DFT results

Compound & Case & Theory & Remark & Average ion-clamped dielectric constant ε$_{∞}$ \\
\hline
t-ZrO$_{2}$:Al (P42/nmc) with 6.25% Al on the cation sublattice and 1.56% charge-compensating V_O on the O sublattice & ε$_{xx}$ = ε$_{yy}$ = -2% referred to the polar phase's (111) plane, this phase's own lowest-energy orientation, one SQS realization, Zr$_{30}$Al$_{2}$O$_{63}$ & r²SCAN+rVV10 & not checked against measurements & 4.95 \\
P42/nmc-phase ZrO$_{2}$ with 3.12% Sn cation substitution and uncompensated vacancies on 3.12% of the O sites & stress-free, Zr$_{31}$SnO$_{62}$ SQS supercell, one configuration & LDA & not checked against measurements & 5.98 \\
Ta/N co-substituted tetragonal ZrO$_{2}$ of space group P42/nmc, with Ta on 12.5% of cation sites and N on 6.25% of anion sites & stress-free, Zr$_{28}$Ta$_{4}$O$_{60}$N$_{4}$ SQS supercell, one configuration & PBEsol & not checked against measurements & 5.85 \\
Al,Y-codoped polar orthorhombic (Pca2_1) Hf$_{0.5}$Zr$_{0.5}$O$_{2}$ with Al on 6.25% and Y on 6.25% of the cation sites and compensating vacancies on 3.12% of the O sites & stress-free, Hf$_{14}$Zr$_{14}$Al$_{2}$Y$_{2}$O$_{62}$ SQS supercell, one configuration & LDA & not checked against measurements & 5.15 \\
tetragonal P42/nmc HfO$_{2}$ with Al and Ta substituting 12.5% and 12.5% of the cations, respectively & stress-free, Hf$_{24}$Al$_{4}$Ta$_{4}$O$_{64}$ SQS supercell, one configuration & PBEsol & not checked against measurements; the tetragonal cell is distorted, and is tetragonal only on average & 5.01 \\
Hf$_{0.5}$Zr$_{0.5}$O$_{2}$:Tm (18.8 cat%) in the monoclinic P21/c phase with compensating V_O on 4.69% of sites & stress-free, Hf$_{13}$Zr$_{13}$Tm$_{6}$O$_{61}$ SQS supercell, one configuration & r²SCAN+rVV10 & not checked against measurements & 4.51 \\
La,Al-codoped polar orthorhombic (Pca2_1) HfO$_{2}$ with La on 6.25% and Al on 6.25% of the cation sites and compensating vacancies on 3.12% of the O sites & stress-free, Hf$_{28}$La$_{2}$Al$_{2}$O$_{62}$ SQS supercell, one configuration & r2SCAN & not checked against measurements; the polar phase is strongly distorted & 4.56 \\
Hf$_{0.5}$Zr$_{0.5}$O$_{2}$:Lu (6.25 cat%) in the monoclinic P21/c phase with compensating V_O on 1.56% of sites & stress-free, Hf$_{15}$Zr$_{15}$Lu$_{2}$O$_{63}$ SQS supercell, one configuration & LDA & not checked against measurements & 5.07 \\